[r2SCAN+rVV10] La/Ta co-substituted Pca2₁ Hf₀.₅Zr₀.₅O₂ (La on 6.25% of cation sites, Ta on 6.25% of cation sites), (001) thin film, in-plane biaxial strain +2%, one Hf₁₄Zr₁₄La₂Ta₂O₆₄ quasirandom supercell, homogeneous ferroelectric switching along the Pbcm path in which O²⁻ penetrates the cation planes (remark: this method missed its lab check; real films switch at far lower fields): intrinsic coercive field from the path's steepest slope (forward) = 15.1 MV/cm, intrinsic coercive field from the path's steepest slope (backward) = 15.0 MV/cm